Task: estimate the HSE06 on r2SCAN geometries result for an O atom (bonded to 2 In and 1 Ga; to 3 In and 1 Ga without the defect; 2.51 Å from the defect) at an O vacancy holding two H (charge +2; as one H on metal and a hydroxyl; the missing O was bonded to 2 In and 1 Ga; nearest metals Ga at 1.7 Å, In at 2.0 Å, In at 2.3 Å, In at 3.6 Å and Zn at 4.6 Å) in amorphous InGaZnO₄ with a low mass density of 4.75 g cm⁻³ (remark: such values missed their lab check; a learned potential made the glass).
Answer: ¹⁷O quadrupole coupling C_Q (eQV_zz/h) 5.86 MHz

Task: estimate the HSE06 on r2SCAN geometries result for an O atom (bonded to 2 In and 1 Ga at 1.90 to 2.09 Å) in amorphous multicomponent oxide with In, Ga and Zn cations in a mole ratio of 1:1:2 (defect-free, melt-quenched sample 4) (remark: such values missed their lab check; a learned potential made the glass).
Answer: ¹⁷O quadrupole coupling C_Q (eQV_zz/h) 5.44 MHz

Q: What does LDA give for tetragonal (P42/nmc) ZrO2 with Ti on 6.25% of the cation sites (clamped to the polar phase's (111) plane at +1% biaxial strain, in its own lowest orientation, one quasi-random Zr30Ti2O64 cell) (remark: not checked against measurements)?
A: The shortest cell edge in the pseudocubic setting is 5.023 Å, the second-longest pseudocubic lattice parameter is 5.036 Å and the pseudocubic long-axis length is 5.150 Å.

Q: What does r2SCAN-D4//ωB97X-D3(BJ) give for gaseous TaClBr⁺ (triplet, cation of: bromochlorotantalum) (remark: the singlet is spin-contaminated, so the true gap is probably about twice this)?
A: The ΔE_elec(singlet − triplet) is 0.18 eV.

Q: What does r2SCAN with semicore states give for an O atom (bonded to 2 In and 2 Ga at 1.85 to 2.38 Å) in amorphous In-Ga-O with In:Ga = 3:1 (defect-free, melt-quenched sample 4) (remark: such values missed their lab check; a learned potential made the glass)?
A: The ¹⁷O quadrupole coupling C_Q (eQV_zz/h) is 3.08 MHz.

Task: estimate the ωB97M-V/C-PCM//B3LYP-D4 result for Si–O bond cleavage in Si(OSiH₃)(OH)₂-OSiH₃ (a cluster model of SiO₂) by NH₃ in aqueous solution (3 extra explicit H2O, [etchant] = 1 M, associative pathway) (remark: this method missed its lab check).
Answer: ΔGRC relative to isolated reactants (T = 25 °C) 21.4 kJ mol⁻¹, ΔG_TS1 relative to the sum of the isolated reactants (Si–N bond making, T = 25 °C) 56.6 kJ mol⁻¹, ΔG of the first intermediate (adduct) vs. separated reactants at 25 °C 46.7 kJ mol⁻¹, ΔG‡(TS2) with respect to the separated reactants for Si–O bond formation at 25 °C 86.0 kJ mol⁻¹, Gibbs free energy of the second intermediate (adduct) relative to the separated reactants at 25 °C 84.2 kJ mol⁻¹ and G_rel of the 3rd TS (3 H transfers, T = 25 °C, separated reactants as reference) 130.6 kJ mol⁻¹

Q: What does transition-state theory on rev-vdW-DF2//r2SCAN+rVV10 (no better than guessing on published processes) give for the initial uptake of tetrakis(dimethylamido)zirconium with no inhibitor on clean Cu(111) vs. amorphous SiO₂ with 4.1 OH/nm² (10 Pa precursor partial pressure) (remark: this method missed its lab check on sticking probabilities; first steps on ideal surfaces, not a film's selectivity; one patch of a glass that a learned potential made; the slab has a lower form; this approach missed its lab check on selectivity; uptake on Cu(111) may be too high; uptake on SiO2 may be too high)?
A: The log10 of the ratio of the uptake rate on Cu(111) to that on SiO₂ at 150 °C is -0.1, the log10 of the ratio of the uptake rate on Cu(111) to that on SiO₂ at 250 °C is -1.1 and the log10 of the ratio of the uptake rate on Cu(111) to that on SiO₂ at 350 °C is -2.2.

Q: What does HSE06-D3(BJ)//r2SCAN+rVV10 give for the reaction Hf* + SiBr4(g) → [1 Si in Hf's place]* + HfBr4(g) at a top Hf atom (originally bonded to 6 O) on clean (1̄11) facet of m-HfO₂ (1.31 nm² slab cell) (remark: not checked against measurements)?
A: The ΔE of the conversion reaction is 1.06 eV.

Q: What does harmonic transition-state theory on RPBE//rev-vdW-DF2 give for the reaction Al(iPr-amd)I* → Al(iPr-amd)* + I* on Al/Ni-terminated NiAl(110) (iPr-amd: N,N'-diisopropylacetamidinate) (remark: a bond is so stretched that an adsorbate may be little more than its pieces)?
A: The log10 of the forward rate constant in s⁻¹ at 200 °C is 10.0, the log10 of the forward rate constant in s⁻¹ at 300 °C is 10.4 and the log10 of the forward rate constant in s⁻¹ at 400 °C is 10.7.

Q: What does LC-ωPBE-D3(BJ)/SMD//B3LYP-D4 give for the aqueous reaction HF + Si(OH)(NHSiH3)3 → SiH3(NH2) + SiF(OH)(NHSiH3)2 (undissociated molecules at 1 mol/L in pure water, no explicit solvent) (remark: checked against only a few measurements; the continuum hydrates HF too weakly)?
A: The reaction free energy at 25 °C is -66.6 kJ mol⁻¹.

Q: What does rev-vdW-DF2 give for Si(nPr)Cl3 adsorbed on bare TiN(100) (molecularly adsorbed at 0.86 per nm²) (remark: at best metastable, as a reacted form is lower in r2SCAN+rVV10; a bond of the surface opens)?
A: The shortest Cl_ads–Ti_surf bond distance is 2.50 Å.

Q: What does harmonic free energies on rev-vdW-DF2 give for an atomic H adlayer on the Si-terminated ZrSi₂(021) surface (c < a < b) (slab cell with a surface area of 0.92 nm²) (remark: not checked against measurements; rough, and ignores reactions)?
A: The θeq(200 °C, 10 Pa H₂) is 1.1 per nm², the θeq(300 °C, 10 Pa H₂) is 0.0 per nm² and the θeq(400 °C, 10 Pa H₂) is 0.0 per nm².